formula & symmetry & theory & lowest zone-center optical phonon frequency (MLIP, imaginary shown as negative) [1/cm] & ω$_{max}$(Γ) (MLIP, no LO-TO splitting) [1/cm] & MLIP-predicted frequency of the softest cell-doubling mode (negative for an unstable mode) [1/cm] & MLIP minimum phonon frequency ω$_{min}$ (negative if imaginary, otherwise 0) [1/cm] & upper limit of the phonon spectrum predicted by an ML potential [1/cm] & MLIP-predicted mean phonon wavenumber [1/cm] \\
\hline
trigonal YBiCl$_{6}$ & P-3 & PET-MAD, harmonic (on a structure that the potential relaxed and DFT didn't) & 43 & 266 & 15 & 0 & 291 & 156 \\
triclinic Li$_{3}$Cr$_{2}$O$_{5}$ & P1 & a learned potential, harmonic, on a structure that the potential relaxed and DFT didn't & 188 & 697 & 110 & 0 & 729 & 409 \\